Calculated properties

MgH2 in Fm-3m was studied in DFT-HSE06, where its N(E) within ~0.2 eV of EF equals 0.043 states/eV per atom.

Within DFT (LDA), Ta2CSeTe in P3m1 is found to have a volume of 17.4 Å3/atom.

LaYSbBi in R3m (-1% uniaxial strain along [11-20]) was studied in DFT-PBEsol, where its volume equals 31.7 Å3/atom.

LiNCO in R3m was studied in DFT-PBEsol, where its low-frequency dielectric constant equals 7.9.

Within r2SCAN0, PbTlCl3 in Pnma (cell parameters taken from TlPbBr3) (remark: doubtful: a control may not isolate what it is meant to, or may not be quite as described) is found to have a computed energy gap of 5.04 eV.

Al7N3P3As in Imm2 was studied in DFT-r2SCAN, where its mass density equals 3.021 g cm⁻³, its mean distance to the closest neighbouring atom equals 2.132 Å, its a equals 3.589 Å, its lattice constant b equals 3.590 Å, its cell parameter along the c axis equals 34.02 Å and its mean distance between the Al site and its first-shell neighbors equals 2.168 Å.

FeZrC2 in P4/nmm was studied in OFR2, where its N(E) within ~0.2 eV of EF equals 0.374 states/eV per atom.

Within DFT-r2SCAN, Ni4GeSi3 in P4mm is found to have a volume of 11.8 Å3/atom.